Calculated properties

gaseous AlMe(NMe2)2, name: bis(dimethylamido)(methyl)aluminium by binary-encounter-Bethe (BEB) theory on Hartree-Fock orbitals with an ωB97M-V threshold (remark: not checked against measurements) → total electron-impact ionization cross section at 8 eV 0.0235 Å², total electron-impact ionization cross section at 10 eV 0.495 Å², total electron-impact ionization cross section at 12 eV 1.22 Å², total electron-impact ionization cross section at 15 eV 2.95 Å², total electron-impact ionization cross section at 20 eV 7.57 Å², total electron-impact ionization cross section at 30 eV 14.5 Å²